According to ωB97M-V//ωB97X-D3(BJ), gaseous Cu(OH)(dmap) (name: (1-dimethylamino-2-propoxo)(hydroxo)copper) has an O 2p character of the orbital vacated on vertical ionization of 73 %, a Cu 3d character of the orbital vacated on vertical ionization of 10 %, a H 1s character of the orbital vacated on vertical ionization of 9 %, a C 2p character of the orbital vacated on vertical ionization of 5 % and an rms radius of the orbital vacated by ionization without geometry relaxation of 1.4 Å.
At the ωB97M-V//ωB97X-D3(BJ) level, gaseous SbOCl2 (name: dichlorooxoantimony) shows an O 2p character of the orbital vacated on vertical ionization of 92 %, a Cl 3p character of the orbital vacated on vertical ionization of 5 % and an rms radius of the orbital vacated by ionization without geometry relaxation of 1.1 Å.
At the ωB97M-V//ωB97X-D3(BJ) level, gaseous Mg(OH)2 (name: dihydroxomagnesium) shows an O 2p character of the orbital vacated on vertical ionization of 99 % and an rms radius of the orbital vacated by ionization without geometry relaxation of 2.0 Å.
According to ωB97M-V//ωB97X-D3(BJ), gaseous In(OMe)3 (name: trimethoxoindium) has an O 2p character of the orbital vacated on vertical ionization of 79 %, a H 1s character of the orbital vacated on vertical ionization of 13 %, a C 2p character of the orbital vacated on vertical ionization of 5 % and an rms radius of the orbital vacated by ionization without geometry relaxation of 1.6 Å.
According to ωB97M-V//ωB97X-D3(BJ), gaseous Si(nPr)(OMe)3 (name: trimethoxy(propyl)silane) has an O 2p character of the orbital vacated on vertical ionization of 42 %, a C 2p character of the orbital vacated on vertical ionization of 41 %, a H 1s character of the orbital vacated on vertical ionization of 10 % and an rms radius of the orbital vacated by ionization without geometry relaxation of 2.2 Å.
At the ωB97M-V//ωB97X-D3(BJ) level, gaseous LuOCl (name: chlorooxolutetium) shows an O 2p character of the orbital vacated on vertical ionization of 81 %, a Cl 3p character of the orbital vacated on vertical ionization of 6 %, a vacated-MO fraction outside the free atoms' occupied AO shells (vertical ionization) of 6 % and an rms radius of the orbital vacated by ionization without geometry relaxation of 1.4 Å.
According to ωB97M-V//ωB97X-D3(BJ), gaseous Ti(OEt)4 (name: tetraethoxotitanium) has an O 2p character of the orbital vacated on vertical ionization of 76 %, a H 1s character of the orbital vacated on vertical ionization of 11 %, a C 2p character of the orbital vacated on vertical ionization of 10 % and an rms radius of the orbital vacated by ionization without geometry relaxation of 2.3 Å.
According to ωB97M-V//ωB97X-D3(BJ), gaseous AlOCl2 (name: dichlorooxoaluminium) has an O 2p character of the orbital vacated on vertical ionization of 93 % and an rms radius of the orbital vacated by ionization without geometry relaxation of 1.0 Å.
At the ωB97M-V//ωB97X-D3(BJ) level, gaseous Sr(O2CH)2 (name: bis(formato)strontium) shows an O 2p character of the orbital vacated on vertical ionization of 78 %, a H 1s character of the orbital vacated on vertical ionization of 15 % and an rms radius of the orbital vacated by ionization without geometry relaxation of 2.8 Å.
According to ωB97M-V//ωB97X-D3(BJ), gaseous i-C3F7OCH3 (name: heptafluoroisopropyl methyl ether) has an O 2p character of the orbital vacated on vertical ionization of 59 %, a C 2p character of the orbital vacated on vertical ionization of 13 %, a H 1s character of the orbital vacated on vertical ionization of 11 %, a F 2p character of the orbital vacated on vertical ionization of 11 % and an rms radius of the orbital vacated by ionization without geometry relaxation of 1.6 Å.
At the ωB97M-V//ωB97X-D3(BJ) level, gaseous Al(OiPr)3 (name: triisopropoxoaluminium) shows an O 2p character of the orbital vacated on vertical ionization of 70 %, a C 2p character of the orbital vacated on vertical ionization of 23 % and an rms radius of the orbital vacated by ionization without geometry relaxation of 2.0 Å.
According to ωB97M-V//ωB97X-D3(BJ), gaseous Ag(O2CH) (name: (formato)silver) has an O 2p character of the orbital vacated on vertical ionization of 84 %, an Ag 4d character of the orbital vacated on vertical ionization of 14 % and an rms radius of the orbital vacated by ionization without geometry relaxation of 1.6 Å.
At the ωB97M-V//ωB97X-D3(BJ) level, gaseous LaOCl (name: chlorooxolanthanum) shows an O 2p character of the orbital vacated on vertical ionization of 72 %, a La 5d character of the orbital vacated on vertical ionization of 7 %, a Cl 3p character of the orbital vacated on vertical ionization of 7 %, a La 5p character of the orbital vacated on vertical ionization of 4 %, a vacated-MO fraction outside the free atoms' occupied AO shells (vertical ionization) of 8 % and an rms radius of the orbital vacated by ionization without geometry relaxation of 1.6 Å.
According to ωB97M-V//ωB97X-D3(BJ), gaseous SbOF3 (name: trifluorooxoantimony) has an O 2p character of the orbital vacated on vertical ionization of 89 %, a Sb 5p character of the orbital vacated on vertical ionization of 5 % and an rms radius of the orbital vacated by ionization without geometry relaxation of 1.1 Å.
At the ωB97M-V//ωB97X-D3(BJ) level, gaseous B(OEt)3 (name: triethoxyborane (TEB)) shows an O 2p character of the orbital vacated on vertical ionization of 73 %, a C 2p character of the orbital vacated on vertical ionization of 17 %, a H 1s character of the orbital vacated on vertical ionization of 7 % and an rms radius of the orbital vacated by ionization without geometry relaxation of 2.0 Å.
According to ωB97M-V//ωB97X-D3(BJ), gaseous SiH3(OMe) (name: methoxysilane) has an O 2p character of the orbital vacated on vertical ionization of 60 %, a H 1s character of the orbital vacated on vertical ionization of 31 %, a C 2p character of the orbital vacated on vertical ionization of 4 % and an rms radius of the orbital vacated by ionization without geometry relaxation of 1.6 Å.
At the ωB97M-V//ωB97X-D3(BJ) level, gaseous WOF4(OMe2) (name: (dimethyl ether)tetrafluorooxotungsten) shows an O 2p character of the orbital vacated on vertical ionization of 65 %, a H 1s character of the orbital vacated on vertical ionization of 21 %, a C 2p character of the orbital vacated on vertical ionization of 10 % and an rms radius of the orbital vacated by ionization without geometry relaxation of 1.5 Å.